When LuScH₂Br₄ (P3̄m1) (superlattice with 2/2 periodicity) is calculated with PET-OMAD-S+D3(BJ) (machine-learned potential), the bulk modulus is 35 GPa.

We ran DFT (r2SCAN) on Pd₂Al (I4/mcm) and found that its ΔE_f is -0.70 eV per atom.

When BaCo₂Ga₂ (I4/mmm) is calculated with PBEsol+DMFT, the max. long-lived d moment (PM state) is 0.209 μB, the maximum instantaneous local moment of a d shell is 1.427 μB and the mass enhancement factor is 1.391.

We ran rev-vdW-DF2 on In2As2TeSSe4 (P3m1) (1 + 1 superlattice) and found that its calculated VBM–CBM gap is 0.22 eV.

When NiPdB (P4/mbm) (superlattice with 1/1 periodicity) is calculated with hybrid DFT (HSE06), the ΔE_f is -0.14 eV per atom.

We ran DFT (LDA) on SnMoO₄ (I4₁md) and found that its magnetic moment is 0.29 μ_B/atom.

We ran MACE-MPA-0 (machine-learned potential) on NaLiTiCrSe₄ (P2/m) (superlattice with 1/1 periodicity) and found that its cell volume per atom is 20.2 Å³/atom.

When Zr₂Ti₂Ag (Cmmm) (superlattice with 1/1 periodicity) is calculated with hybrid DFT (HSE06), the D(E) averaged from about 0.4 eV below to about 0.4 eV above E_F is 0.797 states/eV per atom.

We ran DFT (r2SCAN) on Cs₂Cd₂PSb (P4mm) and found that its density ρ is 5.327 g/cm3, its mean nearest-neighbour distance is 3.119 Å, its a is 4.756 Å, its c-axis length is 8.867 Å and its mean interatomic distance between antimony and its 4 nearest neighbouring atoms is 2.940 Å.

We ran DFT (PBEsol) on SrPbH2O2ClBr (P3m1) (1 + 1 superlattice) and found that its strong optical absorption onset E_onset at 10 μm⁻¹ is 4.012 eV, its R at 589 nm is 12.97 %, its refractive index at a wavelength of 589 nm is 2.125, its imaginary refractive index (589 nm) is 0.000, its refractive index at a wavelength of 193 nm is 2.391 and its imaginary refractive index (193 nm) is 1.104.

We ran PET-MAD-S 1.6 (machine-learned potential) on HfNbSi (Ima2) and found that its Debye temperature from elastic constants is 409.5 K.

We ran DFT (PBEsol) on ZrVPt₄Ga₂ (P3̄m1) (superlattice with 2/2 periodicity) and found that its D(E) averaged from about 0.4 eV below to about 0.4 eV above E_F is 0.581 states/eV per atom, its Hill shear modulus is 54.25 GPa, its modulus of elasticity (Hill average) is 149.6 GPa, its Poisson's ratio ν_H in the Hill approximation is 0.379, its longitudinal wave speed c_L in a polycrystal is 4.503 km/s and its isotropic aggregate V_S is 1.991 km/s.

We ran DFT (r2SCAN) on HfTiV6 (P21/m) (2 + 2 superlattice) and found that its ΔE_f is 0.06 eV per atom.

When PdAgAuSe (Amm2) (superlattice with 1/1 periodicity) is calculated with SCAN+rVV10, the D(E) averaged from about 0.4 eV below to about 0.4 eV above E_F is 0.286 states/eV per atom.

We ran DFT (PBEsol) on MgAgHf₂Zr₂Pd₂ (P4mm) (superlattice with 3/3 periodicity) and found that its ΔE_f is -0.41 eV per atom.

We ran DFT (LDA) on Rb₂ZrBr₆ (Fm3̄m) (remark: doubtful: it includes the strain energy of another functional's geometry) and found that its ΔE_f is -1.89 eV per atom.

We ran hybrid DFT (HSE06) on Fe₂Co₄AlGa (P4/mmm) (superlattice with 1/1 periodicity) and found that its D(E) averaged from about 0.4 eV below to about 0.4 eV above E_F is 0.443 states/eV per atom, its spin polarization near E_F is -42.89 % and its maximum site-projected spin moment is 3.071 μB.

When TiCrMn (I4mm) is calculated with optB86b-vdW, the cell volume per atom is 12.4 Å³/atom.

When Nb₂CoIrSi₂ (P4̄m2) (superlattice with 2/2 periodicity) is calculated with PET-OMat-S (machine-learned potential), the ΔE_f is -0.62 eV per atom.

We ran WC on GdAlGa (P6/mmm) (superlattice with 1/1 periodicity) and found that its magnetic moment is 2.37 μ_B/atom.

We ran DFT (r2SCAN) on NbVReMoB₄ (Amm2) (superlattice with 2/2 periodicity) and found that its D(E) averaged from about 0.4 eV below to about 0.4 eV above E_F is 0.411 states/eV per atom.

When Ba₃PtPd₄Au₄ (C2/m) (superlattice with 1/1 periodicity) is calculated with PET-OMat-S (machine-learned potential), the Debye temperature from elastic constants is 195.9 K.

When LuScSe₂ (P3̄m1) (superlattice with 4/4 periodicity) is calculated with DFT (r2SCAN), the ΔE_f is -1.82 eV per atom.

When CoAgCu₄ (C2/m) (superlattice with 2/2 periodicity) is calculated with DFT (r2SCAN) (remark: doubtful: it includes the strain energy of another functional's geometry), the ΔE_f is 0.18 eV per atom.

When ε-Fe₃N is calculated with DFT (PBEsol), the magnetic moment is 1.46 μ_B/atom. Measurements on it find a saturation moment per atom of 1.51 μB (average per Fe atom).

We ran vdW-DF-cx on BaCaAu₆Ga₂ (P4mm) (superlattice with 1/1 periodicity) and found that its D(E) averaged from about 0.4 eV below to about 0.4 eV above E_F is 0.417 states/eV per atom.

When AgAu (Pbcm) (superlattice with 2/2 periodicity) is calculated with SevenNet-l3i5 (machine-learned potential), the bulk modulus is 112 GPa.

We ran RPA@PBEsol on Co₃Al (Fm3̄m) (remark: doubtful: it includes the strain energy of another functional's geometry) and found that its ΔE_f is -0.19 eV per atom.

We ran DFT (PBEsol) on Sc₂SeSF₂ (P2₁/m) (superlattice with 2/2 periodicity) and found that its harmonic mean of the directional hole effective masses is 0.461 m_e.

We ran TASK on CuBSeS (I2₁2₁2₁) (superlattice with 1/1 periodicity) and found that its calculated VBM–CBM gap is 2.18 eV.

When CaMgTaN₃ (C2) is calculated with MS-B86bl, the harmonic mean of the directional hole effective masses is 0.553 m_e.

We ran rSCAN on Ti₆AgAu (F4₁32) (superlattice with 2/2 periodicity) and found that its calculated VBM–CBM gap is 0.00 eV.